- Ag3Sc2AlO6 (C2/m): DFT (PBEsol) formation energy -2.23 eV/atom
- monoclinic LaInZnTe2Se (Pm): hybrid DFT (HSE06) formation energy -1.06 eV/atom
- Ti6Rh7Al16 (Fm-3m): rev-vdW-DF2 (remark: doubtful: it includes the strain energy of another functional's geometry) formation energy -0.72 eV/atom
- triclinic Ir2IBr5 (P1): hybrid DFT (HSE06) (remark: doubtful: it includes the strain energy of another functional's geometry) formation energy -0.51 eV/atom
- orthorhombic SrCaPdGa (Amm2): DFT (r2SCAN) formation energy -0.59 eV/atom
- orthorhombic B10N8AsP (C222): PET-OMat-S (machine-learned potential) formation energy -0.70 eV/atom
- tetragonal LuAu4 (I4/m): hybrid DFT (HSE06) (remark: doubtful: it includes the strain energy of another functional's geometry) formation energy -0.60 eV/atom
- NaPSe3 (C2/m): revTPSS (remark: doubtful: it includes the strain energy of another functional's geometry) formation energy -0.45 eV/atom